* CoSi2 (Fm-3m), interstitial W next to a vacancy of Co, in a hole beside the vacant site: LAK + defect scattering theory (remark: not checked against measurements) dilute-limit defect resistivity per at.% 24.2 μΩ cm per at.%